Calculations on Ba3TiMoO8 in R3m with DFT (PBEsol) (remark: doubtful) yield a mean separation ⟨d⟩ between barium and its 4 closest neighbors of 2.701 Å.